Computed values

compound; space group; experiment; functional; result
CaH₂S₂; #164; -; rVV10; "modulus of rigidity (Hill average) 10.38 GPa; isotropic Young's modulus in the Voigt–Reuss–Hill (VRH) scheme 26.80 GPa; C11 43.57 GPa; C12 23.71 GPa; C13 10.67 GPa"
TiNb5B3; R3; -; PET-OMat-S (machine-learned potential); "modulus of rigidity (Hill average) 43.81 GPa; isotropic Young's modulus in the Voigt–Reuss–Hill (VRH) scheme 120.9 GPa; C11 303.2 GPa; C12 113.6 GPa; C13 96.57 GPa; C33 288.6 GPa"
WAg₇; #139; -; PET-OMat-S (machine-learned potential); "modulus of rigidity (Hill average) 31.98 GPa; isotropic Young's modulus in the Voigt–Reuss–Hill (VRH) scheme 87.01 GPa; C11 138.4 GPa; C12 78.66 GPa; C13 95.69 GPa; C33 117.8 GPa"
ZnAl₂O₄; #63; "ZnAl2O4 (gahnite, Fd-3m): shear modulus = 95.1 GPa (Voigt-Reuss-Hill average, Brillouin scattering); ZnAl2O4 (spinel, Fd-3m): Young's modulus = 242 GPa (ceramic, fully dense)"; SevenNet-l3i5+D3(BJ) (machine-learned potential); "modulus of rigidity (Hill average) 83.86 GPa; isotropic Young's modulus in the Voigt–Reuss–Hill (VRH) scheme 221.0 GPa; Hill-averaged Poisson ratio 0.318; longitudinal wave speed cL in a polycrystal 7.944 km s⁻¹; vt (polycrystal) 4.106 km s⁻¹; Debye temperature (elastic) 664.3 K"